Simulation summary

titanium monosilicide (space group Pnma, #62), freestanding 0.65-nm-thick (100)-oriented thin film, 8-atomic-layer slab, Ti-terminated on both sides, unrelaxed spacing of 0.86 Å to the subsurface Si layer by PBEsol on rescaled r2SCAN geometries (remark: not checked against measurements) -> excess energy with respect to bulk at 0 K 0.721 eV per atom, (E − E_bulk)/A at 0 K (A the nominal surface area) 2.57 J m-2